{"formula": "HfS₂Br₂", "sg": "C2/m", "case": "+4.5% (001) biaxial strain", "xc": "HSE06+D3", "computed bandgap [eV]": 2.50}
{"formula": "LaCo₂Ga₂", "sg": "P4/nmm", "xc": "PBEsol", "computed bandgap [eV]": 0.00}